First-principles data

Q: What does ωB97M-V//r2SCAN+rVV10 give for SiH3(NiPr2)/β-Si3N4(0001) (clean surface) (coverage 0.67 per nm², reacted: split into SiC6H14N (on N and Si), H (on Si) and 2 × H (on N), 1 Si-H and 2 C-H bonds opened) (remark: not checked against measurements; the surface is metastable, as it has a lower form; other products may be lower)?
A: The ΔE_ads, reactive, from the gas phase (exothermic < 0) is -7.79 eV.

Task: estimate the HSE06-D3//r2SCAN+rVV10 result for NH2 adsorbed on bare Ge(111), with adatoms and rest atoms (2×2) (coverage 0.60 per nm², reacted: its N on 2 Ge, inserted into a surface bond, and in the surface 1 Ge-Ge bond opened) (remark: the same calculation in r2SCAN+rVV10 missed its lab check; other products may be lower).
Answer: ΔE_ads, reactive, from the gas phase (exothermic < 0) -3.06 eV

Task: estimate the RPBE-D3//r2SCAN+rVV10 result for Si2Cl6 adsorbed on fluorinated bixbyite Y2O3(111) with 3.1 bridging F per nm² (coverage 0.52 per nm², reacted: split into Si2Cl5 (on O and Y) and Cl (on Y), 1 Si-Cl bond opened) (remark: not checked against measurements; other products may be lower).
Answer: ΔE_ads, reactive, from the gas phase (exothermic < 0) -3.44 eV

Q: What does RPBE-D3//r2SCAN+rVV10 give for Si2Cl6 on GaN(0001) with 75% of top Ga sites capped by OH and 25% by H2O (coverage 0.95 per nm², reacted: split into Si2O2H2Cl4 (with H2O2 from the surface, unbound) and 2 × Cl (on Ga), 2 Si-Cl bonds opened) (remark: not checked against measurements; the slab has an unscreened polarization field; the surface is metastable, as it has a lower form; other products may be lower)?
A: The ΔE_ads, reactive, from the gas phase (exothermic < 0) is -1.88 eV.

Task: estimate the RPBE-D3//r2SCAN+rVV10 result for CF2/α-Al2O3(1-102) (clean surface) (coverage 0.82 per nm², reacted: split into CF (on Al and O) and F (on Al), 1 C-F bond opened) (remark: not checked against measurements; other products may be lower).
Answer: ΔE_ads, reactive, from the gas phase (exothermic < 0) -3.42 eV

Q: What does ωB97M-V//r2SCAN+rVV10 give for XeF2 adsorbed on amorphous HfO2 (F: 6.7 nm⁻²) (coverage 0.84 per nm², reacted: split into Xe (unbound) and 2 × F (on Hf), 2 Xe-F bonds opened) (remark: not checked against measurements; one small patch, and a learned potential made the glass; the surface is metastable, as it has a lower form; other products may be lower)?
A: The ΔE_ads, reactive, from the gas phase (exothermic < 0) is -2.69 eV.